Li2Ga2SeTe3 [C2]; r²SCAN; low-frequency dielectric constant 9.0